formula & space group & functional & wavenumber of the lowest-lying optical phonon at the Brillouin zone centre (negative if imaginary) [cm-1] \\
\hline
Ti2CuAl3 & No. 6 & HSE06 & 64.82 \\